First-principles data

Crystal	Space group	Functional	Computed electronic band gap [eV]
VCuNi intermetallic	P$\bar{6}$m2	hybrid DFT (HSE06)	0.00